BEEF-vdW on rescaled rev-vdW-DF2 geometries run on subsurface interstitial O under the Al-terminated NiAl(100) surface, 1.5 O atoms/nm², most stable site up to 2.15 Å deep (remark: the same calculation in rev-vdW-DF2 missed its lab check on pure metals; the clean slab may be magnetic) finished: absorption energy (O referenced to gas-phase H2O − H2, negative = exothermic) = 0.96 eV
RPBE on rescaled rev-vdW-DF2 geometries run on subsurface phosphorus occupying an interstitial position in Mo(111), P coverage of 1.9 atoms/nm², most favorable site 2.15 to 4.3 Å beneath the surface (remark: the same calculation in rev-vdW-DF2 missed its lab check on pure metals; run without spin, though it may be magnetic; metastable, as a structure with a displaced host atom lies over 1 eV lower) finished: ΔE_abs for PH3(g) → P(abs) + 3/2 H2(g) (negative if exothermic) = 3.29 eV, E − E(P on surface) = 5.42 eV